Simulation summary

ordered Hf0.25Zr0.75O2 [P1], T = 300 K; r²SCAN; median free path of the heat carriers 44 nm; median heat-carrier speed 3.4 km s⁻¹; median relaxation time τ of the heat carriers 11 ps
Ba2IrO6Sc [Fm-3m], T = 600 K; r²SCAN; frequency ω at which the normalized cumulative κL reaches 50% 73 cm-1; frequency ω at which the normalized cumulative κL reaches 90% 214 cm-1
AsSSi [P-1], T = 600 K; r2SCAN+rVV10; median vg (heat carriers, highest-κ direction) 3.5 km s⁻¹; median τph (heat carriers, highest-κ direction) 8.3 ps
Au3LaO12Sc4 [Im-3], T = 600 K; r²SCAN; frequency ω at which the normalized cumulative κL reaches 50% 63 cm-1; frequency ω at which the normalized cumulative κL reaches 90% 200 cm-1
post-perovskite calcium ruthenium trioxide; r2SCAN and HSE06; frequency ω of the strongest infrared-active mode 474 cm-1; intensity of the strongest IR band 1579 km/mol; total infrared absorption intensity 5929 km/mol; ωLO,max 788 cm-1
aluminium monoxycarbide (Al2CO) [R-3m]; r²SCAN; phonon-induced slope of Eg(T) at room temperature without thermal expansion -0.37 meV/K; band gap ZPR at fixed lattice parameters -354 meV; phonon-induced band gap shift at room temperature (fixed lattice, including zero-point motion) -404 meV
corundum-type diindium trioxide [R-3c]; r²SCAN; elastic compliance sum S11 + S12 at 0 K 3.07 1/TPa; s13(0 K) -1.59 1/TPa; s33(0 K) 6.12 1/TPa
Ba2TeS [R-3m]; r2SCAN+rVV10; heat capacity per unit mass at constant volume and 298 K 0.224 J/g·K
Ag2Mg3Pd [P4/mmm]; r²SCAN; phonon energy at which the cumulative resistivity at 77 K reaches 50% of its total 9.5 meV
Ba4CaMg3 [Pmmm]; r²SCAN; Fermi-surface rms of the electron group velocity 0.36 ×10⁶ m/s; electron–phonon coupling-weighted log-average phonon energy ħω_log 7.0 meV; ħω̄_2 9.7 meV; EPC constant λ × second moment of the phonon energy ⟨ω²⟩ 38 meV²; phonon energy at which the cumulative electron-phonon coupling λ(ω) reaches half its total 6.8 meV; highest phonon energy ħω_max 19 meV
AgDyTe2 [P-42_1m]; r2SCAN+rVV10; highest phonon frequency ω_max 171 cm-1; frequency of the highest longitudinal optical (LO) mode at the Γ point 171 cm-1; average phonon frequency 93 cm-1; equivalent Debye temperature for the first phonon frequency moment 178 K; largest phonon band gap 0 cm-1; phonon zero-point energy EZP 17.3 meV per atom
sodium manganese trichloride (NaMnCl3) [R-3], T = 300 K; r2SCAN+U; κL 1.4 W/(m·K); isotope-pure lattice thermal conductivity (LTC) 1.4 W/(m·K); polycrystalline lattice thermal conductivity (100 nm grain size) 1.1 W/(m·K); lattice thermal diffusivity 0.81 mm²/s; CV/V 1.68 MJ/(m³ K); heat-capacity-weighted mean anharmonic linewidth relative to frequency (%) 5.4
CaMg3O12Si4 [C2]; r²SCAN; refractive index for light polarized at θ = 72° from z and φ = 180° from x 1.658; n (E ∥ b) 1.664; refractive index for light polarized at θ = 18° from z and φ = 0° from x 1.683
Ag3Bi3S8Sn [R-3m]; r²SCAN; heat of formation -0.3 eV atom⁻¹
CrF6Zn [R-3]; r2SCAN+U; mean on-site force constant Φii of Zn 156 N/m; mean on-site force constant Φii of Cr 583 N/m; mean on-site force constant Φii of F 136 N/m
MgNdPt [P-62m]; r²SCAN; phonon energy at which the cumulative resistivity at 77 K reaches 50% of its total 10 meV
B4InO7 [Pmn2_1]; r2SCAN and HSE06; piezoelectric stress coefficient e33 maximized over crystal orientation 1.92 C/m²; piezoelectric coefficient d33 maximized over crystal orientation 9.0 pC/N; highest piezoelectric d constant for shear deformation 19.7 pC/N; abs(dh) 6.0 pC/N; maximum g33 over all directions 50.2 mV m/N; largest squared electromechanical coupling coefficient for thickness vibration 7.9 %
Ca2GaS5Sc [Cmc2_1]; r²SCAN; optical dielectric constant 5.76; ionic dielectric constant ε_ion 10.2; refractive index 2.40; birefringence 0.083; normal-incidence reflectance below the band gap 0.170; electronic dipole polarizability 27.8 Å³ per formula unit
TaPt3 [Pmmn]; PBEsol + spin-orbit coupling; superconducting energy gap 0.021 meV; London penetration length 73 nm; SC coherence length (ξ) 2400 nm; electronic specific heat coefficient γ including electron-phonon enhancement 6.8 mJ/(K² mol of formula units); N_↑(EF) + N_↓(EF) 0.52 per eV per atom; ħω_p 3.1 eV
O5Te2Ti2Y2 [I4/mmm]; r2SCAN+rVV10; mean phonon frequency ⟨ω⟩ for Y atoms 162 cm-1; mean phonon frequency ⟨ω⟩ for Ti atoms 296 cm-1; mean phonon frequency ⟨ω⟩ for O atoms 391 cm-1; mean phonon frequency ⟨ω⟩ for Te atoms 106 cm-1
Cu2F6Pd [C2/c]; r²SCAN (remark: has imaginary modes; without LO-TO splitting); highest-frequency Γ mode without LO–TO splitting 550 cm-1
As2IrSi3 [P1]; r²SCAN; average longitudinal optical (LO) phonon energy 34 meV
C7Y4 [P2_1/c], T = 600 K; r²SCAN; lattice thermal conductivity (κl) along [100] 3.9 W/(m·K); κL,b 1.6 W/(m·K); κL along c 2.1 W/(m·K)
Ba2CuO6W [I4/mmm], T = 600 K; r²SCAN; cubic anharmonicity of the forces at classical thermal amplitudes as a percentage of the harmonic term 24; four-phonon percentage of the total scattering rate of heat-carrying phonons 17; wave-like tunneling share of κL in percent 17